First-principles data

LAK on r2SCAN geometries gives an In atom (neighbours O at 2.03, 2.18, 2.18, 2.22 and 2.38 Å; nearest metal Zn at 2.97 Å; 2.14 Å from the defect) at an O vacancy (charge +1; the missing O was bonded to 1 In, 1 Ga and 1 Zn; nearest metals Ga at 2.1 Å, In at 2.1 Å, Zn at 2.5 Å, Zn at 3.2 Å and Ga at 3.4 Å) in amorphous In-Ga-Zn oxide (In:Ga:Zn = 1:3:6) (remark: a learned potential made the glass; this form is never the stable one in HSE06) a Ns↑ − Ns↓ in the atom's PAW sphere of 0.016 electrons, a p-orbital spin population in the atom's PAW sphere of 0.010 electrons and a d-orbital spin population in the atom's PAW sphere of 0.003 electrons. LAK on r2SCAN geometries predicts that an In atom (neighbours O at 2.06, 2.06, 2.09 and 2.11 Å; nearest metal Zn at 3.24 Å; 5.4 Å from the defect) at an O vacancy (charge +1; the missing O was bonded to 1 In, 1 Ga and 2 Zn; nearest metals In at 1.9 Å, Zn at 2.3 Å, Zn at 2.4 Å, Ga at 2.7 Å and Zn at 3.6 Å) in a-InGaZnO4 (low density, 5.24 g/cc) (remark: a learned potential made the glass; this form is never the stable one in HSE06) has a Ns↑ − Ns↓ in the atom's PAW sphere of 0.005 electrons, a p-orbital spin population in the atom's PAW sphere of 0.002 electrons and a d-orbital spin population in the atom's PAW sphere of 0.001 electrons. HSE06 on r2SCAN geometries predicts that a Zn atom (neighbours O at 1.96, 1.97, 2.00 and 2.04 Å; nearest metal Zn at 2.71 Å; 4.6 Å from the defect) at an O vacancy (charge +1; the missing O was bonded to 2 In and 1 Ga; nearest metals In at 1.9 Å, Ga at 2.2 Å, In at 2.2 Å, Zn at 3.8 Å and In at 3.9 Å) in amorphous In-Ga-Zn oxide (In:Ga:Zn = 2:1:1) (remark: a learned potential made the glass; this form is never the stable one in HSE06) has a Ns↑ − Ns↓ in the atom's PAW sphere of 0.001 electrons, a p-orbital spin population in the atom's PAW sphere of 0.002 electrons and a d-orbital spin population in the atom's PAW sphere of 0.001 electrons. HSE06 on r2SCAN geometries predicts that an H atom (neighbours Zn at 1.64 Å (which has 3 O), Zn at 1.73 Å (3 O); nearest O at 2.76 and 2.88 Å) at an O vacancy holding one H (charge 0; as H on metal; the missing O was bonded to 1 In and 2 Zn; nearest metals Zn at 1.8 Å, Zn at 1.8 Å, In at 2.6 Å, Ga at 3.3 Å and Ga at 3.7 Å) in amorphous In-Ga-Zn oxide (In:Ga:Zn = 1:2:1) (remark: a learned potential made the glass; this form is never the stable one in HSE06) has a Ns↑ − Ns↓ in the atom's PAW sphere of 0.009 electrons. r2SCAN meta-GGA predicts that an H atom (neighbours Zn at 1.63 Å (which has 3 O), Zn at 1.70 Å (3 O); nearest O at 2.42 and 2.44 Å) at interstitial H (charge 0; as H on metal; nearest metals Zn at 1.6 Å, Zn at 1.7 Å, Zn at 2.8 Å, In at 2.9 Å and Zn at 3.4 Å) in amorphous In-Zn mixed oxide with a molar In-to-Zn ratio of 1:3 (remark: a learned potential made the glass; the structure isn't a minimum in HSE06; this form is never the stable one in HSE06) has a Ns↑ − Ns↓ in the atom's PAW sphere of 0.079 electrons. LAK on r2SCAN geometries predicts that an H atom (neighbours Zn at 1.61 Å (which has 3 O), Zn at 1.74 Å (4 O), Zn at 1.88 Å (4 O); nearest O at 2.17 and 2.47 Å) at interstitial H (charge 0; as H on metal; nearest metals Zn at 1.6 Å, Zn at 1.7 Å, Zn at 1.9 Å, Zn at 3.2 Å and Zn at 3.2 Å) in amorphous 2:1:3 indium-gallium-zinc oxide (remark: a learned potential made the glass; the structure isn't a minimum in HSE06; this form is never the stable one in HSE06) has a Ns↑ − Ns↓ in the atom's PAW sphere of 0.110 electrons. LAK on r2SCAN geometries predicts that an O atom (neighbours Ga at 1.88 Å (which has 4 O), Ga at 1.91 Å (3 O), Ga at 1.94 Å (5 O); 2.55 Å from the defect) at an O vacancy (charge +1; the missing O was bonded to 2 Ga and 1 Zn; nearest metals Ga at 1.5 Å, Zn at 2.3 Å, Ga at 2.4 Å, Ga at 3.0 Å and Ga at 3.1 Å) in amorphous Ga-Zn oxide (Ga:Zn = 2:1) (remark: a learned potential made the glass; this form is never the stable one in HSE06) has a Ns↑ − Ns↓ in the atom's PAW sphere of 0.010 electrons and a p-orbital spin population in the atom's PAW sphere of 0.066 electrons. LAK on r2SCAN geometries predicts that an In atom (neighbours O at 2.05, 2.13, 2.17, 2.17 and 2.33 Å; nearest metal Ga at 2.99 Å; 4.63 Å from the defect) at an O vacancy holding one H (charge 0; as H on metal; the missing O was bonded to 3 In and 1 Ga; nearest metals Ga at 1.8 Å, In at 2.4 Å, In at 2.5 Å, In at 2.6 Å and Ga at 3.4 Å) in amorphous In-Ga-Zn oxide (In:Ga:Zn = 2:1:2) (remark: a learned potential made the glass; it may ionize in a larger cell; this form is never the stable one in HSE06) has a Ns↑ − Ns↓ in the atom's PAW sphere of 0.005 electrons, a p-orbital spin population in the atom's PAW sphere of 0.000 electrons and a d-orbital spin population in the atom's PAW sphere of 0.000 electrons. r2SCAN meta-GGA gives an O atom (neighbours Zn at 1.92 Å (which has 4 O), Zn at 2.08 Å (5 O), Zn at 2.14 Å (5 O), In at 2.19 Å (6 O); 2.4 Å from the defect) at interstitial H (charge 0; as H on metal; nearest metals Zn at 1.8 Å, Zn at 1.8 Å, Zn at 1.8 Å, In at 2.9 Å and Zn at 3.3 Å) in amorphous 5:1:6 indium-gallium-zinc oxide (remark: a learned potential made the glass; the structure isn't a minimum in HSE06; this form is never the stable one in HSE06) a Ns↑ − Ns↓ in the atom's PAW sphere of 0.003 electrons and a p-orbital spin population in the atom's PAW sphere of 0.109 electrons. LAK on r2SCAN geometries predicts that an O atom (neighbours Ga at 1.77 Å (which has 3 O), Ga at 1.86 Å (4 O); 2.76 Å from the defect) at an O vacancy (charge +1; the missing O was bonded to 2 Ga and 1 Zn; nearest metals Ga at 1.9 Å, Zn at 2.0 Å, Ga at 2.2 Å, Ga at 3.7 Å and Zn at 3.9 Å) in amorphous 1:3:2 indium-gallium-zinc oxide (remark: a learned potential made the glass; this form is never the stable one in HSE06) has a Ns↑ − Ns↓ in the atom's PAW sphere of 0.004 electrons and a p-orbital spin population in the atom's PAW sphere of 0.054 electrons. LAK on r2SCAN geometries predicts that a Zn atom (neighbours O at 1.92, 1.94 and 2.04 Å; H at 1.84 Å; nearest metal Ga at 2.89 Å; 1.84 Å from the defect) at an O vacancy holding one H (charge 0; as H on metal; the missing O was bonded to 2 Ga and 2 Zn; nearest metals Ga at 1.6 Å, Ga at 1.7 Å, Zn at 2.1 Å, Zn at 2.4 Å and Zn at 2.9 Å) in amorphous Ga-Zn mixed oxide with a molar Ga-to-Zn ratio of 1:1 (remark: a learned potential made the glass; this form is never the stable one in HSE06) has a Ns↑ − Ns↓ in the atom's PAW sphere of 0.008 electrons, a p-orbital spin population in the atom's PAW sphere of 0.013 electrons and a d-orbital spin population in the atom's PAW sphere of 0.007 electrons. LAK on r2SCAN geometries predicts that a Zn atom (neighbours O at 1.95, 1.96, 1.98 and 2.00 Å; nearest metal Zn at 2.75 Å; 4.33 Å from the defect) at an O vacancy (charge +1; the missing O was bonded to 1 Ga and 3 Zn; nearest metals Ga at 1.7 Å, Zn at 1.8 Å, Zn at 2.8 Å, Zn at 2.8 Å and Zn at 3.1 Å) in amorphous Ga-Zn mixed oxide with a molar Ga-to-Zn ratio of 1:5 (remark: a learned potential made the glass; this form is never the stable one in HSE06) has a Ns↑ − Ns↓ in the atom's PAW sphere of 0.003 electrons, a p-orbital spin population in the atom's PAW sphere of 0.004 electrons and a d-orbital spin population in the atom's PAW sphere of 0.003 electrons. LAK on r2SCAN geometries gives a Ga atom (neighbours O at 1.81, 1.84 and 1.86 Å; nearest metal Ga at 2.84 Å; 1.74 Å from the defect) with the most spin in its sphere at an O vacancy holding one H (charge 0; as H on metal; the missing O was bonded to 3 Ga; nearest metals Ga at 1.6 Å, Ga at 1.7 Å, Ga at 1.9 Å, Zn at 3.2 Å and Ga at 3.3 Å) in amorphous Ga-Zn oxide (Ga:Zn = 5:1) (remark: a learned potential made the glass; this form is never the stable one in HSE06) a Ns↑ − Ns↓ in the atom's PAW sphere of 0.087 electrons, a p-orbital spin population in the atom's PAW sphere of 0.096 electrons and a d-orbital spin population in the atom's PAW sphere of 0.009 electrons. LAK on r2SCAN geometries predicts that a Ga atom (neighbours O at 1.78, 1.85 and 1.85 Å; nearest metal In at 3.01 Å; 1.67 Å from the defect) at an O vacancy (charge +1; the missing O was bonded to 1 In, 1 Ga and 1 Zn; nearest metals Ga at 1.7 Å, In at 2.0 Å, Zn at 2.5 Å, Ga at 3.2 Å and Ga at 3.5 Å) in amorphous 1:4:1 indium-gallium-zinc oxide (remark: a learned potential made the glass; this form is never the stable one in HSE06) has a Ns↑ − Ns↓ in the atom's PAW sphere of 0.040 electrons, a p-orbital spin population in the atom's PAW sphere of 0.067 electrons and a d-orbital spin population in the atom's PAW sphere of 0.016 electrons. r2SCAN meta-GGA gives an In atom (neighbours O at 2.13, 2.16, 2.16 and 2.26 Å; H at 2.32 Å; nearest metal In at 3.20 Å; 2.0 Å from the defect) at an O vacancy holding one H (charge 0; as H on metal; the missing O was bonded to 3 In; nearest metals In at 2.0 Å, In at 2.3 Å, In at 2.5 Å, In at 3.0 Å and In at 3.5 Å) in amorphous In-Ga-Zn oxide (In:Ga:Zn = 3:2:1) (remark: a learned potential made the glass; it may ionize in a larger cell; this form is never the stable one in HSE06) a Ns↑ − Ns↓ in the atom's PAW sphere of 0.053 electrons, a p-orbital spin population in the atom's PAW sphere of 0.028 electrons and a d-orbital spin population in the atom's PAW sphere of 0.004 electrons. r2SCAN meta-GGA predicts that a Zn atom (neighbours O at 2.00, 2.01, 2.03, 2.31, 2.33 and 2.45 Å; nearest metal Zn at 2.81 Å; 4.63 Å from the defect) at an O vacancy (charge +1; the missing O was bonded to 2 In and 1 Zn; nearest metals Zn at 1.7 Å, In at 1.8 Å, In at 2.3 Å, In at 3.3 Å and Zn at 3.6 Å) in amorphous In-Zn mixed oxide with a molar In-to-Zn ratio of 1:2 (remark: a learned potential made the glass; this form is never the stable one in HSE06) has a Ns↑ − Ns↓ in the atom's PAW sphere of 0.001 electrons, a p-orbital spin population in the atom's PAW sphere of 0.001 electrons and a d-orbital spin population in the atom's PAW sphere of 0.002 electrons. r2SCAN meta-GGA gives an O atom (neighbours Zn at 1.98 Å (which has 4 O), In at 2.17 Å (5 O), In at 2.19 Å (5 O), In at 2.47 Å (6 O); 2.48 Å from the defect) at interstitial H (charge 0; as H on metal; nearest metals Zn at 1.7 Å, In at 2.2 Å, In at 2.8 Å, In at 3.0 Å and Ga at 3.2 Å) in amorphous 10:1:1 indium-gallium-zinc oxide (remark: a learned potential made the glass; the structure isn't a minimum in HSE06; this form is never the stable one in HSE06) a Ns↑ − Ns↓ in the atom's PAW sphere of 0.004 electrons and a p-orbital spin population in the atom's PAW sphere of 0.100 electrons. LAK on r2SCAN geometries gives a Zn atom (neighbours O at 1.92, 1.97, 2.00 and 2.12 Å; H at 1.76 Å; nearest metal Zn at 2.88 Å; 1.76 Å from the defect) at interstitial H (charge 0; as H on metal; nearest metals Zn at 1.8 Å, Zn at 1.8 Å, In at 3.6 Å, In at 3.6 Å and Zn at 3.6 Å) in amorphous In-Zn mixed oxide with a molar In-to-Zn ratio of 1:1 (remark: a learned potential made the glass; this form is never the stable one in HSE06) a Ns↑ − Ns↓ in the atom's PAW sphere of -0.014 electrons, a p-orbital spin population in the atom's PAW sphere of -0.002 electrons and a d-orbital spin population in the atom's PAW sphere of 0.089 electrons. r2SCAN meta-GGA predicts that an H atom (neighbours Ga at 1.61 Å (which has 3 O), Ga at 2.16 Å (3 O); nearest O at 2.60 and 2.69 Å) at an O vacancy holding one H (charge 0; as H on metal; the missing O was bonded to 3 Ga; nearest metals Ga at 1.8 Å, Ga at 1.9 Å, Ga at 2.1 Å, Ga at 3.1 Å and Ga at 3.3 Å) in amorphous Ga2O3 (remark: a learned potential made the glass; this form is never the stable one in HSE06) has a Ns↑ − Ns↓ in the atom's PAW sphere of 0.028 electrons. r2SCAN meta-GGA gives an H atom (neighbours Zn at 1.73 Å (which has 3 O), Zn at 1.96 Å (4 O); nearest O at 2.28 and 2.52 Å) at interstitial H (charge 0; as H on metal; nearest metals Zn at 1.7 Å, Zn at 2.0 Å, Ga at 2.6 Å, Ga at 3.3 Å and In at 3.3 Å) in amorphous 1:1:2 indium-gallium-zinc oxide (remark: a learned potential made the glass; the structure isn't a minimum in HSE06; this form is never the stable one in HSE06) a Ns↑ − Ns↓ in the atom's PAW sphere of 0.195 electrons. LAK on r2SCAN geometries gives an O atom (neighbours Ga at 1.85 Å (which has 3 O), Ga at 1.97 Å (6 O), Zn at 2.02 Å (4 O), Zn at 2.12 Å (4 O); 3.33 Å from the defect) at an O vacancy holding one H (charge 0; as H on metal; the missing O was bonded to 2 Ga and 1 Zn; nearest metals Zn at 1.9 Å, Ga at 2.0 Å, Ga at 2.0 Å, Zn at 2.5 Å and Ga at 3.3 Å) in amorphous Ga-Zn mixed oxide with a molar Ga-to-Zn ratio of 1:2 (remark: a learned potential made the glass; it may ionize in a larger cell; this form is never the stable one in HSE06) a Ns↑ − Ns↓ in the atom's PAW sphere of 0.005 electrons and a p-orbital spin population in the atom's PAW sphere of 0.047 electrons. HSE06 on r2SCAN geometries gives an O atom (neighbours Zn at 2.01 Å (which has 4 O), Ga at 2.09 Å (5 O), In at 2.16 Å (6 O), In at 2.31 Å (6 O); 2.51 Å from the defect) at interstitial H (charge 0; as H on metal; nearest metals Zn at 1.7 Å, Ga at 1.9 Å, In at 2.9 Å, Ga at 3.1 Å and In at 3.1 Å) in amorphous 2:2:1 indium-gallium-zinc oxide (remark: a learned potential made the glass; the structure isn't a minimum in HSE06; this form is never the stable one in HSE06) a Ns↑ − Ns↓ in the atom's PAW sphere of 0.003 electrons and a p-orbital spin population in the atom's PAW sphere of 0.118 electrons. HSE06 on r2SCAN geometries gives an In atom (neighbours O at 2.07, 2.11, 2.12, 2.20 and 2.37 Å; nearest metal Zn at 3.02 Å; 2.43 Å from the defect) at an O vacancy (charge +1; the missing O was bonded to 4 In; nearest metals In at 1.9 Å, In at 2.2 Å, In at 2.3 Å, In at 2.4 Å and Ga at 3.4 Å) in amorphous 3:1:2 indium-gallium-zinc oxide (remark: a learned potential made the glass; it may ionize in a larger cell) a Ns↑ − Ns↓ in the atom's PAW sphere of 0.012 electrons, a p-orbital spin population in the atom's PAW sphere of 0.006 electrons and a d-orbital spin population in the atom's PAW sphere of 0.004 electrons. LAK on r2SCAN geometries gives an In atom (neighbours O at 2.06, 2.12, 2.21, 2.23, 2.28 and 2.57 Å; nearest metal In at 3.18 Å; 4.34 Å from the defect) at an O vacancy (charge +1; the missing O was bonded to 4 In; nearest metals In at 2.0 Å, In at 2.3 Å, In at 2.4 Å, In at 2.6 Å and In at 3.7 Å) in amorphous 5:1:3 indium-gallium-zinc oxide (remark: a learned potential made the glass; it may ionize in a larger cell; this form is never the stable one in HSE06) a Ns↑ − Ns↓ in the atom's PAW sphere of 0.004 electrons, a p-orbital spin population in the atom's PAW sphere of 0.001 electrons and a d-orbital spin population in the atom's PAW sphere of 0.000 electrons.